{"compound": "WC-type molybdenum phosphide", "method": "PBEsol", "e-ph-limited resistivity at 300 K, minimised over current direction [μΩ-cm]": 8.29, "maximum-to-minimum directional resistivity ratio": 1.37, "electron-phonon resistivity at 77 K in the Ziman approximation [μΩ-cm]": 0.88, "temperature coefficient of resistivity (TCR) due to electron-phonon scattering at 300 K [% per K]": 0.411, "electron mean free time in the Drude model at 300 K [fs]": 15.6, "Drude plasma frequency ω_p from PBEsol [eV]": 5.56}
{"compound": "tetragonal DyCo₂B₂", "space_group": "I4/mmm", "method": "r²SCAN", "e-ph-limited resistivity at 300 K, minimised over current direction [μΩ-cm]": 9.18, "maximum-to-minimum directional resistivity ratio": 1.62, "ρ_ph(77 K) from Ziman's formula with r2SCAN [μΩ-cm]": 1.30, "r2SCAN phonon-limited TCR at 300 K [% per K]": 0.433, "electron transport lifetime τ_tr at 300 K (Drude model, r2SCAN) [fs]": 20.5, "r2SCAN plasma frequency [eV]": 4.40}
{"compound": "Ti2GeN", "space_group": "P63/mmc", "system": "spin-orbit: if heavy", "method": "r²SCAN", "e-ph-limited resistivity at 300 K, minimised over current direction [μΩ-cm]": 15.18, "maximum-to-minimum directional resistivity ratio": 2.72, "ρ_ph(77 K) from Ziman's formula (r2SCAN, with any SOC correction) [μΩ-cm]": 1.99, "d ln ρ_e-ph/dT at T = 300 K (r2SCAN, SOC-corrected where applicable) [% per K]": 0.417, "Drude relaxation time at 300 K (r2SCAN, with any spin-orbit correction) [fs]": 9.4, "bare plasma frequency from the r2SCAN functional, after any correction for spin-orbit effects [eV]": 5.20}
{"compound": "orthorhombic Ca₃MgPd₂Ag", "space_group": "Cmcm", "method": "PBEsol", "e-ph-limited resistivity at 300 K, minimised over current direction [μΩ-cm]": 10.42, "maximum-to-minimum directional resistivity ratio": 1.88, "electron-phonon resistivity at 77 K in the Ziman approximation [μΩ-cm]": 2.71, "temperature coefficient of resistivity (TCR) due to electron-phonon scattering at 300 K [% per K]": 0.352, "electron mean free time in the Drude model at 300 K [fs]": 23.5, "Drude plasma frequency ω_p from PBEsol [eV]": 3.79}
{"compound": "cubic CuBe₄Al", "space_group": "F-43m", "method": "PBEsol", "e-ph-limited resistivity at 300 K, minimised over current direction [μΩ-cm]": 9.81, "maximum-to-minimum directional resistivity ratio": 1.00, "electron-phonon resistivity at 77 K in the Ziman approximation [μΩ-cm]": 0.63, "temperature coefficient of resistivity (TCR) due to electron-phonon scattering at 300 K [% per K]": 0.494, "electron mean free time in the Drude model at 300 K [fs]": 25.2, "Drude plasma frequency ω_p from PBEsol [eV]": 4.45}
{"compound": "tetragonal Ni₂Cu₃Zn₄Ga", "space_group": "P4/mmm", "system": "spin-orbit: if heavy", "method": "r²SCAN", "e-ph-limited resistivity at 300 K, minimised over current direction [μΩ-cm]": 6.09, "maximum-to-minimum directional resistivity ratio": 1.27, "ρ_ph(77 K) from Ziman's formula (r2SCAN, with any SOC correction) [μΩ-cm]": 1.21, "d ln ρ_e-ph/dT at T = 300 K (r2SCAN, SOC-corrected where applicable) [% per K]": 0.353, "Drude relaxation time at 300 K (r2SCAN, with any spin-orbit correction) [fs]": 12.0, "bare plasma frequency from the r2SCAN functional, after any correction for spin-orbit effects [eV]": 7.90}
{"compound": "rhombohedral TiV₄Al₂C₃", "space_group": "R-3m", "method": "r²SCAN", "e-ph-limited resistivity at 300 K, minimised over current direction [μΩ-cm]": 13.94, "maximum-to-minimum directional resistivity ratio": 5.99, "ρ_ph(77 K) from Ziman's formula with r2SCAN [μΩ-cm]": 1.06, "r2SCAN phonon-limited TCR at 300 K [% per K]": 0.481, "electron transport lifetime τ_tr at 300 K (Drude model, r2SCAN) [fs]": 19.6, "r2SCAN plasma frequency [eV]": 3.59}
{"compound": "orthorhombic K₂Mo₃ReO₁₂", "space_group": "Fmmm", "method": "PBEsol", "e-ph-limited resistivity at 300 K, minimised over current direction [μΩ-cm]": 10.61, "maximum-to-minimum directional resistivity ratio": 1.02, "electron-phonon resistivity at 77 K in the Ziman approximation [μΩ-cm]": 0.56, "temperature coefficient of resistivity (TCR) due to electron-phonon scattering at 300 K [% per K]": 0.513, "electron mean free time in the Drude model at 300 K [fs]": 19.0, "Drude plasma frequency ω_p from PBEsol [eV]": 4.91}
{"compound": "orthorhombic LuGa₂Al", "space_group": "Cmcm", "method": "r²SCAN", "e-ph-limited resistivity at 300 K, minimised over current direction [μΩ-cm]": 11.66, "maximum-to-minimum directional resistivity ratio": 2.28, "ρ_ph(77 K) from Ziman's formula with r2SCAN [μΩ-cm]": 3.12, "r2SCAN phonon-limited TCR at 300 K [% per K]": 0.359, "electron transport lifetime τ_tr at 300 K (Drude model, r2SCAN) [fs]": 11.7, "r2SCAN plasma frequency [eV]": 4.80}
{"compound": "trigonal HfTiBe₂Si₂", "space_group": "P-3m1", "method": "r²SCAN", "e-ph-limited resistivity at 300 K, minimised over current direction [μΩ-cm]": 14.64, "maximum-to-minimum directional resistivity ratio": 1.34, "ρ_ph(77 K) from Ziman's formula with r2SCAN [μΩ-cm]": 1.46, "r2SCAN phonon-limited TCR at 300 K [% per K]": 0.432, "electron transport lifetime τ_tr at 300 K (Drude model, r2SCAN) [fs]": 37.3, "r2SCAN plasma frequency [eV]": 2.87}
{"compound": "ScHfCu4", "space_group": "P4/mmm", "method": "PBEsol", "e-ph-limited resistivity at 300 K, minimised over current direction [μΩ-cm]": 20.92, "maximum-to-minimum directional resistivity ratio": 3.15, "electron-phonon resistivity at 77 K in the Ziman approximation [μΩ-cm]": 4.69, "temperature coefficient of resistivity (TCR) due to electron-phonon scattering at 300 K [% per K]": 0.356, "electron mean free time in the Drude model at 300 K [fs]": 13.0, "Drude plasma frequency ω_p from PBEsol [eV]": 3.73}
{"compound": "hexagonal HoNbB₄", "space_group": "P6/mmm", "method": "r²SCAN", "e-ph-limited resistivity at 300 K, minimised over current direction [μΩ-cm]": 7.03, "maximum-to-minimum directional resistivity ratio": 2.06, "ρ_ph(77 K) from Ziman's formula with r2SCAN [μΩ-cm]": 0.56, "r2SCAN phonon-limited TCR at 300 K [% per K]": 0.509, "electron transport lifetime τ_tr at 300 K (Drude model, r2SCAN) [fs]": 27.7, "r2SCAN plasma frequency [eV]": 4.56}
{"compound": "trigonal LiPdGa", "space_group": "P-3m1", "method": "PBEsol", "e-ph-limited resistivity at 300 K, minimised over current direction [μΩ-cm]": 7.89, "maximum-to-minimum directional resistivity ratio": 1.11, "electron-phonon resistivity at 77 K in the Ziman approximation [μΩ-cm]": 1.46, "temperature coefficient of resistivity (TCR) due to electron-phonon scattering at 300 K [% per K]": 0.364, "electron mean free time in the Drude model at 300 K [fs]": 11.9, "Drude plasma frequency ω_p from PBEsol [eV]": 6.99}
{"compound": "orthorhombic CaRhAl₄", "space_group": "Pmma", "system": "spin-orbit: if heavy", "method": "r²SCAN", "e-ph-limited resistivity at 300 K, minimised over current direction [μΩ-cm]": 12.01, "maximum-to-minimum directional resistivity ratio": 2.08, "ρ_ph(77 K) from Ziman's formula (r2SCAN, with any SOC correction) [μΩ-cm]": 2.04, "d ln ρ_e-ph/dT at T = 300 K (r2SCAN, SOC-corrected where applicable) [% per K]": 0.385, "Drude relaxation time at 300 K (r2SCAN, with any spin-orbit correction) [fs]": 17.4, "bare plasma frequency from the r2SCAN functional, after any correction for spin-orbit effects [eV]": 3.98}
{"compound": "orthorhombic BaSrGa₃", "space_group": "Cmcm", "method": "r²SCAN", "e-ph-limited resistivity at 300 K, minimised over current direction [μΩ-cm]": 79.76}
{"compound": "trigonal Fe₂Co₃Al", "space_group": "P-3m1", "method": "PBEsol", "e-ph-limited resistivity at 300 K, minimised over current direction [μΩ-cm]": 4.57, "mean spin polarisation of the phonon-limited current [%]": 91, "abs(mean current spin polarization), e–ph scattering only [%]": 91, "highest spin polarisation of the phonon-limited conductivity along any direction [%]": 92}
{"compound": "HfMn2Co4Si", "space_group": "P4/mmm", "method": "PBEsol", "e-ph-limited resistivity at 300 K, minimised over current direction [μΩ-cm]": 28.74}
{"compound": "orthorhombic Y₃As₂Se", "space_group": "Immm", "method": "PBEsol", "e-ph-limited resistivity at 300 K, minimised over current direction [μΩ-cm]": 15.79, "maximum-to-minimum directional resistivity ratio": 1.07, "electron-phonon resistivity at 77 K in the Ziman approximation [μΩ-cm]": 2.32, "temperature coefficient of resistivity (TCR) due to electron-phonon scattering at 300 K [% per K]": 0.366, "electron mean free time in the Drude model at 300 K [fs]": 16.0, "Drude plasma frequency ω_p from PBEsol [eV]": 4.31}
{"compound": "monoclinic HfZrO", "space_group": "P2₁/c", "method": "r²SCAN", "e-ph-limited resistivity at 300 K, minimised over current direction [μΩ-cm]": 30.80}
{"compound": "rhombohedral Mg₂Ni₉Ga₈", "space_group": "R-3m", "method": "PBEsol", "e-ph-limited resistivity at 300 K, minimised over current direction [μΩ-cm]": 4.13, "maximum-to-minimum directional resistivity ratio": 7.05, "electron-phonon resistivity at 77 K in the Ziman approximation [μΩ-cm]": 1.42, "temperature coefficient of resistivity (TCR) due to electron-phonon scattering at 300 K [% per K]": 0.366, "electron mean free time in the Drude model at 300 K [fs]": 21.8, "Drude plasma frequency ω_p from PBEsol [eV]": 4.82}
{"compound": "Li3Mn4FeNi3CuGe4", "space_group": "P-43m", "method": "PBEsol", "e-ph-limited resistivity at 300 K, minimised over current direction [μΩ-cm]": 26.50, "mean spin polarisation of the phonon-limited current [%]": 89, "abs(mean current spin polarization), e–ph scattering only [%]": 89, "highest spin polarisation of the phonon-limited conductivity along any direction [%]": 89}
{"compound": "tetragonal LaZn₂Al₂", "space_group": "I4/mmm", "method": "PBEsol", "e-ph-limited resistivity at 300 K, minimised over current direction [μΩ-cm]": 11.44, "maximum-to-minimum directional resistivity ratio": 2.14, "electron-phonon resistivity at 77 K in the Ziman approximation [μΩ-cm]": 2.17, "temperature coefficient of resistivity (TCR) due to electron-phonon scattering at 300 K [% per K]": 0.366, "electron mean free time in the Drude model at 300 K [fs]": 16.6, "Drude plasma frequency ω_p from PBEsol [eV]": 4.61}
{"compound": "trigonal Fe₂Co₂NiAl", "space_group": "P-3m1", "method": "PBEsol", "e-ph-limited resistivity at 300 K, minimised over current direction [μΩ-cm]": 5.97, "mean spin polarisation of the phonon-limited current [%]": 92, "abs(mean current spin polarization), e–ph scattering only [%]": 92, "highest spin polarisation of the phonon-limited conductivity along any direction [%]": 96}
{"compound": "hexagonal Ba₂C₁₂HF", "space_group": "P-6m2", "method": "r²SCAN", "e-ph-limited resistivity at 300 K, minimised over current direction [μΩ-cm]": 6.64}
{"compound": "hexagonal Sc₄AsSe₃", "space_group": "P6₃/mmc", "system": "spin-orbit: if heavy", "method": "r²SCAN", "e-ph-limited resistivity at 300 K, minimised over current direction [μΩ-cm]": 24.25, "maximum-to-minimum directional resistivity ratio": 2.96, "ρ_ph(77 K) from Ziman's formula (r2SCAN, with any SOC correction) [μΩ-cm]": 3.96, "d ln ρ_e-ph/dT at T = 300 K (r2SCAN, SOC-corrected where applicable) [% per K]": 0.374, "Drude relaxation time at 300 K (r2SCAN, with any spin-orbit correction) [fs]": 16.6, "bare plasma frequency from the r2SCAN functional, after any correction for spin-orbit effects [eV]": 3.08}
{"compound": "L10 PdZn", "space_group": "P4/mmm", "method": "PBEsol", "e-ph-limited resistivity at 300 K, minimised over current direction [μΩ-cm]": 2.49, "maximum-to-minimum directional resistivity ratio": 1.89, "electron-phonon resistivity at 77 K in the Ziman approximation [μΩ-cm]": 0.66, "temperature coefficient of resistivity (TCR) due to electron-phonon scattering at 300 K [% per K]": 0.352, "electron mean free time in the Drude model at 300 K [fs]": 25.3, "Drude plasma frequency ω_p from PBEsol [eV]": 7.30}
{"compound": "orthorhombic CsPt₉CuSiAs₂", "space_group": "Amm2", "method": "PBEsol", "e-ph-limited resistivity at 300 K, minimised over current direction [μΩ-cm]": 23.60, "maximum-to-minimum directional resistivity ratio": 22.44, "electron-phonon resistivity at 77 K in the Ziman approximation [μΩ-cm]": 7.10, "temperature coefficient of resistivity (TCR) due to electron-phonon scattering at 300 K [% per K]": 0.348, "electron mean free time in the Drude model at 300 K [fs]": 13.6, "Drude plasma frequency ω_p from PBEsol [eV]": 3.18}
{"compound": "rhombohedral Li₂La₂Se₃", "space_group": "R-3m", "system": "spin-orbit: if heavy", "method": "r²SCAN", "e-ph-limited resistivity at 300 K, minimised over current direction [μΩ-cm]": 40.89, "maximum-to-minimum directional resistivity ratio": 356.83, "ρ_ph(77 K) from Ziman's formula (r2SCAN, with any SOC correction) [μΩ-cm]": 12.30, "d ln ρ_e-ph/dT at T = 300 K (r2SCAN, SOC-corrected where applicable) [% per K]": 0.347, "Drude relaxation time at 300 K (r2SCAN, with any spin-orbit correction) [fs]": 11.6, "bare plasma frequency from the r2SCAN functional, after any correction for spin-orbit effects [eV]": 2.62}
{"compound": "NbMnB4", "space_group": "P6/mmm", "method": "PBEsol", "e-ph-limited resistivity at 300 K, minimised over current direction [μΩ-cm]": 12.16, "mean spin polarisation of the phonon-limited current [%]": -12, "abs(mean current spin polarization), e–ph scattering only [%]": 12, "highest spin polarisation of the phonon-limited conductivity along any direction [%]": 35}
{"compound": "hexagonal Ni₃InGeSi", "space_group": "P-6m2", "system": "spin-orbit: if heavy", "method": "r²SCAN", "e-ph-limited resistivity at 300 K, minimised over current direction [μΩ-cm]": 7.82, "maximum-to-minimum directional resistivity ratio": 3.42, "ρ_ph(77 K) from Ziman's formula (r2SCAN, with any SOC correction) [μΩ-cm]": 2.48, "d ln ρ_e-ph/dT at T = 300 K (r2SCAN, SOC-corrected where applicable) [% per K]": 0.361, "Drude relaxation time at 300 K (r2SCAN, with any spin-orbit correction) [fs]": 14.6, "bare plasma frequency from the r2SCAN functional, after any correction for spin-orbit effects [eV]": 4.76}
{"compound": "rock-salt samarium bismuthide", "method": "PBEsol", "e-ph-limited resistivity at 300 K, minimised over current direction [μΩ-cm]": 21.81, "maximum-to-minimum directional resistivity ratio": 1.00, "electron-phonon resistivity at 77 K in the Ziman approximation [μΩ-cm]": 4.27, "temperature coefficient of resistivity (TCR) due to electron-phonon scattering at 300 K [% per K]": 0.347, "electron mean free time in the Drude model at 300 K [fs]": 31.1, "Drude plasma frequency ω_p from PBEsol [eV]": 2.68}
{"compound": "SrC3Cl", "space_group": "P21/m", "system": "spin-orbit: if heavy", "method": "r²SCAN", "e-ph-limited resistivity at 300 K, minimised over current direction [μΩ-cm]": 8.31, "maximum-to-minimum directional resistivity ratio": 130.75, "ρ_ph(77 K) from Ziman's formula (r2SCAN, with any SOC correction) [μΩ-cm]": 1.62, "d ln ρ_e-ph/dT at T = 300 K (r2SCAN, SOC-corrected where applicable) [% per K]": 0.485, "Drude relaxation time at 300 K (r2SCAN, with any spin-orbit correction) [fs]": 25.0, "bare plasma frequency from the r2SCAN functional, after any correction for spin-orbit effects [eV]": 3.84}